Calculated properties

formula & symmetry & case & theory & γ$_{surf}$ [J/m^2] \\
\hline
Al1 F4 S1 Sc1 & P4/mmm, No. 123 & (112) face & r2SCAN & 0.83 \\
Mg3 Sc1 & I$\bar{4}$3m, No. 217 & (110) face & r2SCAN & 0.91 \\
Cd1 Mg2 S3 & P3m1, No. 156 & (20$\bar{2}$1) face & r2SCAN & 0.62 \\
Ag1 Cr1 K7 O48 Te7 V8 & P3, No. 143 & (0001) face, NM calculation & r2SCAN & 0.36 \\
S1 Se2 Zn3 & P3m1, No. 156 & (01$\bar{1}$4) face & r2SCAN+rVV10 & 0.58 \\
F12 Li1 Mg4 Rh1 & Cmm2, No. 35 & (010) face & r2SCAN & 0.80 \\
Ba1 Pt1 Sb1 & P6$_{3}$/mmc, No. 194 & (10$\bar{1}$3) face & r2SCAN & 0.72 \\
Ag3 Na1 O12 Ta4 & R3c, No. 161 & (11$\bar{2}$0) face & r2SCAN & 1.27 \\
Ni1 Zn4 & Im$\bar{3}$m, No. 229 & (110) face, NM calculation & r2SCAN & 1.17 \\
Cd1 Mg1 P2 Sr1 & P2$_{1}$/m, No. 11 & (101) face & PBEsol & 0.76 \\
Se1 Sn3 & Pmm2, No. 25 & (010) face & r2SCAN+rVV10 & 0.47 \\
Ag1 Al1 O4 Zn2 & Pmn2$_{1}$, No. 31 & (010) face & r2SCAN & 0.94 \\
Al3 Y2 Zn1 & Fmmm, No. 69 & (100) face & r2SCAN & 1.32 \\
FeCoGe2 & P21 & (10-1) surface & r2SCAN & 1.13 \\
GeTe (germanium telluride) & R$\bar{3}$m, No. 166 & (0001) face & r2SCAN+rVV10 & 0.15 \\
Ir3 Sc1 Ti2 & C2/m, No. 12 & (001) face & PBEsol & 2.05 \\
Fe1 Ni1 Si2 Y1 & I$\bar{4}$m2, No. 119 & (103) face & r2SCAN & 1.59 \\
α-copper metavanadate & P$\bar{1}$, No. 2 & (010) face & r2SCAN+U+rVV10 & 1.03 \\
Ba2 Hf1 O6 Ta1 & Fm$\bar{3}$m, No. 225 & (210) face & r2SCAN & 1.28 \\
Ac1 Ba1 N1 O3 Si1 & P2$_{1}$/c, No. 14 & (101) face & r2SCAN & 1.04 \\
Mn2 Ni3 Si1 & P6$_{3}$/mmc, No. 194 & (10$\bar{1}$1) face & r2SCAN & 2.25 \\
Al3 N4 Sc1 & Cm, No. 8 & (31$\bar{3}$) face & r2SCAN+rVV10 & 2.12 \\
MgSc7In23TcS48 & R3 & (0001) surface & r2SCAN & 0.26 \\
Ge2 Rh3 Sn1 & P6/mmm, No. 191 & (20$\bar{2}$1) face & LDA & 1.60 \\